Simulation summary

| Compound | Symmetry | Method | Energy of formation [eV per atom] |
|---|---|---|---|
| InCu2PSe4 | I-42m | WC | -0.11 |